HSE06 hybrid DFT gives antifluorite Mg₂Pb (on the r2SCAN structure) a calculated band gap of 0.23 eV.

HSE06+D3 gives CrCl2 in Pnnm (remark: D3 may have made this false) a calculated band gap of 3.50 eV.

HSE06 hybrid DFT gives corundum-type Rh₂O₃ a calculated band gap of 2.56 eV. Measurements on it find a band gap of 1.4 eV (I).

optB88-vdW predicts that Ba₂ZnV₂O₈ in P2₁/c has a calculated band gap of 3.40 eV.

r2SCAN0 predicts that BaZnF₄ in Cmc2₁ has a calculated band gap of 8.42 eV.

B3LYP predicts that BGO (Bi₄Ge₃O₁₂) has a calculated band gap of 5.24 eV. When it is measured, the band gap is 4.1 eV (eulytite, 298 K, approximate).

HISS predicts that Pb₂O₃ in P2₁/c (on the r2SCAN structure) has a calculated band gap of 2.39 eV.

r2SCAN+D3 predicts that AuCl₃ in P2₁/c has a calculated band gap of 1.42 eV.